- MnP-type platinum monosilicide, Ge_Si, 12.5% Ge substitution: DFT-r2SCAN density of states within about 0.4 eV of the Fermi energy 0.232 states/eV per atom
- ScTaGe2Te2 (P4mm, no. 99), neutral Te_Ge, 24-atom supercell: DFT (LDA) density of states within about 0.4 eV of the Fermi energy 0.348 states/eV per atom
- body-centered cubic elemental barium: revPBE density of states within about 0.4 eV of the Fermi energy 0.993 states/eV per atom, GH 15.92 GPa, polycrystalline Young's modulus (Hill) 37.91 GPa, single-crystal elastic constant C11 38.48 GPa, single-crystal elastic constant C12 11.41 GPa, single-crystal elastic constant C44 17.74 GPa [experiment: shear modulus 4.8 GPa, Young's modulus 12.7 GPa (293 K, low reliability), C11 12.6 GPa (single crystal), C12 8 GPa (single crystal), C44 10 GPa (bcc)]
- Ta3Hf3Ti2Si8 (Pmm2, no. 25): DFT-PBEsol density of states within about 0.4 eV of the Fermi energy 0.522 states/eV per atom
- Si3C (P-4m2, no. 115): DFT-PBE density of states within about 0.4 eV of the Fermi energy 0.122 states/eV per atom
- TaMoSe4 (P-6m2, no. 187), neutral Ta_i, 24-atom supercell: SCAN density of states within about 0.4 eV of the Fermi energy 0.282 states/eV per atom
- Sc2PBrCl2 (P4/mmm, no. 123): DFT-PBE (remark: doubtful) density of states within about 0.4 eV of the Fermi energy 0.326 states/eV per atom
- NbMo (Cmm2, no. 35), W_Nb (site 3 of 3), 8.33% W substitution: DFT-r2SCAN density of states within about 0.4 eV of the Fermi energy 0.662 states/eV per atom